Computed values

1. Al,Gd-codoped t-Hf0.5Zr0.5O2 (P42/nmc) with 3.12% Al and 3.12% Gd on the cation sublattice and 1.56% of O sites vacant for charge compensation, fully relaxed Hf15Zr15AlGdO63 supercell, one special quasi-random structure: r2SCAN+rVV10 effective coordination number of gadolinium 7.8, mean bond distance of Gd to its bonded neighbours 2.349 Å, effective coordination number of oxygen 3.2, mean bond distance of O to its bonded neighbours 2.127 Å